Simulation summary

HSE06 predicts that Mg6SnO8 (Fm-3m, cubic) (+1.5% biaxial strain in the (001) plane) has a density ρ of 4.126 g cm⁻³, a nearest-neighbor distance averaged over all atoms of 2.077 Å, a shortest center-to-vertex distance in the Mg coordination polyhedron of 2.108 Å, a largest Mg–ligand distance in the first coordination shell of 2.167 Å and an out-of-plane strain ε⊥ for the (001) orientation of -1.130 %.
r²SCAN predicts that LaY2ScP4 (Imma, orthorhombic) (Imma order with 62% unlike pairs) has a density ρ of 4.328 g cm⁻³, a nearest-neighbor distance averaged over all atoms of 2.828 Å, a unit cell dimension a of 8.078 Å, a unit cell dimension b of 11.41 Å and a c-axis lattice parameter of 8.082 Å.
PBEsol predicts that Zr4Si4Te2SeS (Imm2) has a density ρ of 5.989 g cm⁻³ and a nearest-neighbor distance averaged over all atoms of 2.681 Å.
r²SCAN gives Mg2Zn3SeSTe3 (C2221) a density ρ of 4.516 g cm⁻³, a nearest-neighbor distance averaged over all atoms of 2.563 Å, a unit cell dimension a of 6.003 Å, a unit cell dimension b of 30.14 Å, a c-axis lattice parameter of 6.004 Å and an average Zn-site bond length (4 nearest neighbors) of 2.517 Å.
HSE06 predicts that KTlCdSiS4 (I222, orthorhombic) has a density ρ of 4.265 g cm⁻³, a nearest-neighbor distance averaged over all atoms of 2.474 Å, a unit cell dimension a of 6.560 Å, a unit cell dimension b of 7.793 Å, a c-axis lattice parameter of 7.801 Å and an average Si-site bond length (4 nearest neighbors) of 2.146 Å.
PBEsol gives Ru4Pt3 (Imm2, orthorhombic) a density ρ of 16.74 g cm⁻³, a nearest-neighbor distance averaged over all atoms of 2.641 Å, a unit cell dimension a of 2.697 Å, a unit cell dimension b of 3.827 Å, a c-axis lattice parameter of 19.02 Å and an average Ru-site bond length (12 nearest neighbors) of 2.693 Å.
r²SCAN gives BaMg6Cu2Au2 (Amm2) a density ρ of 5.790 g cm⁻³, a nearest-neighbor distance averaged over all atoms of 2.781 Å, a unit cell dimension a of 4.444 Å, a unit cell dimension b of 7.694 Å, a c-axis lattice parameter of 13.49 Å and an average Cu-site bond length (8 nearest neighbors) of 2.767 Å.
r²SCAN gives Mg2NiGa3 (R-3m, rhombohedral) a density ρ of 5.497 g cm⁻³, a nearest-neighbor distance averaged over all atoms of 2.640 Å, a unit cell dimension a of 5.249 Å, a c-axis lattice parameter of 12.02 Å and an average Ni-site bond length (6 nearest neighbors) of 2.512 Å.
r²SCAN predicts that Sb2Ga2PAs3 (F-43m) has a density ρ of 4.785 g cm⁻³, a nearest-neighbor distance averaged over all atoms of 2.537 Å, a unit cell dimension a of 12.10 Å and an average Sb-site bond length (4 nearest neighbors) of 2.731 Å.
r²SCAN predicts that PdAg2O (Cmcm, orthorhombic) has a density ρ of 9.456 g cm⁻³, a nearest-neighbor distance averaged over all atoms of 2.219 Å, a unit cell dimension a of 7.930 Å, a unit cell dimension b of 5.376 Å, a c-axis lattice parameter of 5.572 Å and an average O-site bond length (6 nearest neighbors) of 2.350 Å.
HSE06 gives Ca2CdO3 (C2/m) a density ρ of 4.901 g cm⁻³, a nearest-neighbor distance averaged over all atoms of 2.379 Å, a unit cell dimension a of 5.859 Å, a unit cell dimension b of 10.15 Å, a c-axis lattice parameter of 5.820 Å and a cell angle beta (conventional cell) of 109.6 degrees.
r²SCAN predicts that RhCo2Ir2Al5 (P4/mmm, tetragonal) has a density ρ of 9.769 g cm⁻³, a nearest-neighbor distance averaged over all atoms of 2.517 Å, a unit cell dimension a of 2.940 Å, a c-axis lattice parameter of 14.55 Å and an average Ir-site bond length (8 nearest neighbors) of 2.581 Å.